First-principles data

Q: What does PBEsol give for Mn3Ag3O4 [R-3m] (remark: not the ground state)?
A: The calculated bandgap energy is 0.00 eV.

Task: estimate the MS1 result for CaCuGa6 [P4/mmm].
Answer: calculated bandgap energy 0.00 eV

Q: What does HSE06 give for Rb2AcBiS4 [P2/m] (at 4 GPa)?
A: The calculated bandgap energy is 2.66 eV.

Q: What does HSE06 give for Pb2TeCl2 [R-3m]?
A: The calculated bandgap energy is 2.39 eV.

Task: estimate the sX-LDA result for CsAg2RhF6 [R-3].
Answer: calculated bandgap energy 4.27 eV

Q: What does TM give for Hf2CB [I4_1/amd] (lattice parameters set to Hf2CN values)?
A: The calculated bandgap energy is 0.00 eV.

Q: What does r2SCAN+rVV10 give for NaTlO [R-3m]?
A: The calculated bandgap energy is 1.59 eV.

Q: What does WC give for KAgZrF6 [P312]?
A: The calculated bandgap energy is 3.38 eV.